Crystal  Space group  System  Functional  Remark  Result  observed
monoclinic ZrO₂  P2₁/c  vacant O site paired with Sr incorporated on the Zr sublattice, ground-state configuration in each charge state  DFT-r2SCAN  not checked against measurements  (0/1−) charge transition level above the VBM 3.50 eV; pressure coefficient of the energy separation from the VBM up to the (0/-1) level 1 meV/GPa; pressure coefficient of the depth of the (0/-1) charge transition level below the conduction band edge -1 meV/GPa  -
zinc-blende ZnS  -  H incorporated on the S sublattice  G0W0 from r²SCAN + r²SCAN relaxation energies  the host's gap may be too narrow; not converged with the cell's size; not checked against measurements  (1+/1−) charge transition level above the VBM 2.81 eV  -
beta-Si₃N₄  -  Ti incorporated on the Si sublattice paired with Mg incorporated on the Si sublattice, N↑ − N↓ equivalent to 1 μB at q = +1 and 0 μB at q = 0  HISS  this method missed its lab check  (1+/0) charge transition level above the VBM 0.61 eV; (1+/0) charge transition level below the CBM 6.01 eV  -
cubic C  Fd-3m  Rh at a substitutional site, N↑ − N↓ equivalent to 1 μB at q = 0 and 0 μB at q = -1  DFT-r2SCAN  the spin is unsure; this method missed its lab check  (0/1−) charge transition level above the VBM 3.77 eV; (0/1−) charge transition level below the CBM 0.59 eV  -
4H-SiC  -  Si-on-C antisite defect paired with Al incorporated on the Si sublattice, on the quasi-cubic site of C and the quasi-cubic site of Si, net spin 0 μB at charge +1 and 1 μB at charge 0  HISS  this method missed its lab check  (1+/0) charge transition level above the VBM 0.87 eV; (1+/0) charge transition level below the CBM 2.81 eV  -
HfZrO₄ (hafnium zirconium oxide)  Pc  S incorporated on the O sublattice, O site, CN = 2 Hf + 2 Zr, ⟨d⟩ = 2.19 Å, M = 1 μB (q = +5) and 0 μB (q = +4), metastable geometry for q = +4  DD-r²SCAN  it has rearranged away from the named sites; one charge is never the lowest (negative U); an unsure charge correction; a lower structure may be missing  (5+/4+) charge transition level above the VBM 1.38 eV; (5+/4+) charge transition level below the CBM 4.95 eV  -
tetragonal InAlP₂ (indium aluminum phosphide)  P-4m2  W incorporated on the Al sublattice  r²SCAN with HSE06 band edges  spin-orbit coupling matters here, and is left out; less sure for a partly filled d or f shell; a charge may not be stable  (2+/1+) charge transition level above the VBM 0.21 eV; (2+/1+) charge transition level below the CBM 2.06 eV  -
alpha-Al₂O₃  -  Re incorporated on the Al sublattice, N↑ − N↓ equivalent to 1 μB at q = -3 and 0 μB at q = -4  DD-r²SCAN  one charge is never the lowest (negative U); an unsure charge correction  (3−/4−) charge transition level above the VBM 8.25 eV; (3−/4−) charge transition level below the CBM 1.90 eV  -
cubic InAl₃P₄ (indium aluminum phosphide)  P-43m  Ta incorporated on the Al sublattice, alloy with ordered site occupancies  DFT-HSE06  spin-orbit coupling matters here, and is left out; less sure for a partly filled d or f shell; the host's gap may be too narrow  (2+/1+) charge transition level above the VBM 0.58 eV; (2+/1+) charge transition level below the CBM 1.82 eV; (1+/0) charge transition level above the VBM 1.33 eV; (1+/0) charge transition level below the CBM 1.08 eV  -
3R-MoS₂  R3m  Pd incorporated on the Mo sublattice  DD-RSH-CAM  less sure for a partly filled d or f shell; a lower state may be missing  (0/1−) charge transition level above the VBM 0.53 eV; (0/1−) charge transition level below the CBM 0.79 eV  -
2H-AlN  -  P incorporated on the Al sublattice, N↑ − N↓ equivalent to 1 μB at q = -3 and 0 μB at q = -4  DD-r²SCAN  one charge is never the lowest (negative U); an unsure charge correction  (3−/4−) charge transition level above the VBM 6.04 eV; (3−/4−) charge transition level below the CBM 0.61 eV  -
monoclinic HfO2  P21/c  Sc on Hf's site next to a vacancy of O, in its lowest form at each charge  DFT-r2SCAN  its two charges lie on unlike sites or axes; not checked against measurements  (1+/0) charge transition level above the VBM 3.23 eV; pressure coefficient of the energy separation from the VBM up to the (+1/0) level -1 meV/GPa; pressure coefficient of the depth of the (+1/0) charge transition level below the conduction band edge 7 meV/GPa  -
orthorhombic Si₂CN₄  Aea2  Gd incorporated on the C sublattice  r²SCAN with HSE06 band edges  an unsure finite-size correction; the host's gap may be too narrow; this method missed its lab check; 4f levels left out  (3+/2+) charge transition level above the VBM 1.12 eV; (3+/2+) charge transition level below the CBM 4.65 eV  -
hafnon (HfSiO₄)  -  H interstitial paired with Ti incorporated on the Hf sublattice, ground-state configuration in each charge state  DD-r²SCAN  not checked against measurements  (1+/0) charge transition level above the VBM 3.85 eV; pressure coefficient of the energy separation from the VBM up to the (+1/0) level 29 meV/GPa; pressure coefficient of the depth of the (+1/0) charge transition level below the conduction band edge -5 meV/GPa  -
O on B's site beside O on N's site in free-standing monolayer h-BN  -  -  dielectric-dependent range-separated hybrid r²SCAN  the same atoms are lower as another defect; such values missed their lab check  (1+/0) charge transition level above the VBM 1.06 eV; (+1/0) transition level referenced to vacuum -6.78 eV; (0/1−) charge transition level above the VBM 5.96 eV; (0/-1) transition level referenced to vacuum -1.88 eV  -
MgZnSe2  P-4m2  As on Se's site, an ordered alloy  r²SCAN+rVV10 with HSE06 band edges  a charge may not be stable; an unsure finite-size correction; the host's gap may be too narrow; this method missed its lab check  (4+/2+) charge transition level above the VBM 0.07 eV; (4+/2+) charge transition level below the CBM 2.87 eV  -
MgZn7Se8  F-43m  I on Se's site, an ordered alloy, on the 16e site with 4 Zn neighbours at a mean 2.47 Å  HSE06 + a hydrogenic model with r²SCAN's band mass  the host's gap may be too narrow; this method missed its lab check  (1+/0) charge transition level above the VBM 2.47 eV; (1+/0) charge transition level below the CBM 0.02 eV  -
cubic Al₄Sb₃As  P-43m  Ta interstitial, alloy with ordered site occupancies  DD-RSH-CAM  a lower state may be missing; spin-orbit coupling matters here, and is left out; less sure for a partly filled d or f shell; this method missed its lab check  (2+/1+) charge transition level above the VBM 0.84 eV; (2+/1+) charge transition level below the CBM 0.64 eV; (1+/0) charge transition level above the VBM 1.21 eV; (1+/0) charge transition level below the CBM 0.27 eV  -
cubic Ga₇AlAs₈ (gallium aluminum arsenide)  F-43m  Cd incorporated on the Al sublattice, alloy with ordered site occupancies  DD-RSH-CAM  spin-orbit coupling matters here, and is left out; may be too deep; this method missed its lab check  (0/1−) charge transition level above the VBM 0.19 eV; (0/1−) charge transition level below the CBM 1.52 eV  -
monoclinic Al₇BN₈  Cm  Zn interstitial, alloy with ordered site occupancies  DFT-HSE06  a lower state may be missing; the guest may have taken a host atom's site; the host's gap may be too narrow; this method missed its lab check  (1+/0) charge transition level above the VBM 3.12 eV; (1+/0) charge transition level below the CBM 1.93 eV  -
zinc-blende GaP  F-43m  Co incorporated on the Ga sublattice, N↑ − N↓ equivalent to 2 μB at q = 0 and 3 μB at q = -1  DD-r²SCAN  depends on the cell's size  (0/1−) charge transition level above the VBM 0.25 eV; (0/1−) charge transition level below the CBM 2.10 eV  GaP (F-43m): defect level above the valence band = 0.41 eV (for Co, deep acceptor), defect level below the conduction band = 0.33 eV (for Co, acceptor, one of two levels)
monoclinic InAl₇N₈ (indium aluminum nitride)  Cm  vanadium incorporated on the In sublattice, alloy with ordered site occupancies  G0W0 from r²SCAN + r²SCAN relaxation energies  less sure for a partly filled d or f shell; the host's gap may be too narrow; not converged with the cell's size; not checked against measurements  (2+/1+) charge transition level above the VBM 1.81 eV  -
cubic Mg₃CdTe₄ (magnesium cadmium telluride)  P-43m  Y incorporated on the Cd sublattice, alloy with ordered site occupancies  DD-RSH-CAM  spin-orbit coupling matters here, and is left out; a lower state may be missing; a charge may not be stable; this method missed its lab check  (1+/0) charge transition level above the VBM 3.13 eV; (1+/0) charge transition level below the CBM 0.23 eV; (0/1−) charge transition level above the VBM 3.20 eV; (0/1−) charge transition level below the CBM 0.16 eV  -
YAG (Y₃Al₅O₁₂)  -  Ba incorporated on the Al sublattice, Wyckoff position 24d, coordinated by 4 O at an average distance of 1.77 Å  r²SCAN with HSE06 band edges + a polaron self-interaction correction  a lower state may be missing; a charge may not be stable; the host's gap may be too narrow; the carriers probably lie mostly on the host's atoms; this method missed its lab check  (0/1−) charge transition level above the VBM 2.20 eV; (0/1−) charge transition level below the CBM 4.06 eV  -
triclinic Ge₄Se₃S  P-1  W incorporated on the Ge sublattice, chemically ordered alloy, 2i lattice site, coordination shell of 1 S and 2 Se with mean radius 2.53 Å  r²SCAN+rVV10 with HSE06 band edges  spin-orbit coupling matters here, and is left out; less sure for a partly filled d or f shell; a charge may not be stable  (1+/0) charge transition level above the VBM 0.61 eV; (1+/0) charge transition level below the CBM 0.85 eV; (0/1−) charge transition level above the VBM 0.84 eV; (0/1−) charge transition level below the CBM 0.62 eV  -
cubic Y2O3  Ia-3  Hf on Y's site next to interstitial H, in its lowest form at each charge  DD-r²SCAN  the pair may not be bound; its two charges lie on unlike sites or axes; not checked against measurements  (2+/0) charge transition level above the VBM 3.81 eV; pressure coefficient of the energy separation from the VBM up to the (+2/0) level -5 meV/GPa; pressure coefficient of the depth of the (+2/0) charge transition level below the conduction band edge 34 meV/GPa  -
zinc-blende ZnTe  -  Rh incorporated on the Zn sublattice  r²SCAN+rVV10 with HSE06 band edges  spin-orbit coupling matters here, and is left out; less sure for a partly filled d or f shell  (1+/0) charge transition level above the VBM 0.35 eV; (1+/0) charge transition level below the CBM 1.97 eV; (0/1−) charge transition level above the VBM 1.24 eV; (0/1−) charge transition level below the CBM 1.08 eV  -
quartz (SiO₂)  P3₂21  Li interstitial paired with N incorporated on the O sublattice, N↑ − N↓ equivalent to 1 μB at q = +1 and 0 μB at q = 0  DFT-r2SCAN  this method missed its lab check  (1+/0) charge transition level above the VBM 1.52 eV; (1+/0) charge transition level below the CBM 5.08 eV  -
zinc-blende ZnSe  F-43m  In on Zn's site next to a vacancy of Se, in its lowest form at each charge  DD-r²SCAN  not checked against measurements  (1+/1−) charge transition level above the VBM 2.21 eV; pressure coefficient of the energy separation from the VBM up to the (+1/-1) level -66 meV/GPa; pressure coefficient of the depth of the (+1/-1) charge transition level below the conduction band edge 136 meV/GPa  -
hexagonal GaN  -  F interstitial paired with Be incorporated on the Ga sublattice, ground-state configuration in each charge state  DFT-r2SCAN  not checked against measurements  (0/1−) charge transition level above the VBM 0.93 eV; pressure coefficient of the energy separation from the VBM up to the (0/-1) level 7 meV/GPa; pressure coefficient of the depth of the (0/-1) charge transition level below the conduction band edge 29 meV/GPa  -
B-Nb2O5  C2/c  interstitial Co  DFT-HSE06  a lower state may be missing; less sure for a partly filled d or f shell; an unsure finite-size correction; the carriers may be the host's own; a charge may not be stable; the host's gap is unsure; this method missed its lab check  (7+/4+) charge transition level above the VBM 0.33 eV; (7+/4+) charge transition level below the CBM 3.75 eV  -
rhombohedral Bi₃SbTe₆  R-3m  Ge incorporated on the Te sublattice, at the 6c lattice site of an ordered alloy, surrounded by 3 bismuth atoms averaging 3.07 Å from the site  DFT-HSE06  a charge may not be stable; spin-orbit coupling matters here, and is left out; this method missed its lab check  (4+/2−) charge transition level above the VBM 0.22 eV; (4+/2−) charge transition level below the CBM 0.50 eV  -